DFT results

As2O2Se (I4/mmm) by MACE-MPA-0 (machine-learned potential) (remark: without LO-TO splitting) → highest optical phonon frequency at Γ 472 cm⁻¹
Pb₂CaSbBr₂Cl (No. 123) by PBEsol (remark: without LO-TO splitting) → highest optical phonon frequency at Γ 200 cm⁻¹
TaAuZn2 (Fm-3m) by MACE-MPA-0 (machine-learned potential) → wavenumber of the lowest-lying optical phonon at the Brillouin zone centre (negative if imaginary) 73.96 cm⁻¹
Nb₂V₂Au₃ (No. 156) by PBEsol+SOC (remark: not the ground state) → net magnetic moment μ 0.18 μB/atom
RuCuIn (No. 129) by PBEsol → E_form 0.08 eV/atom
ordered Ba₀.₅Sr₂.₅SiO₅ (No. 42) by LDA → me* 0.41 m_e
NbCo₅ (No. 189) by r2SCAN (remark: doubtful) → bulk modulus K 203 GPa
FePt₂Hg (No. 123) by r2SCAN → net magnetic moment μ 0.99 μB/atom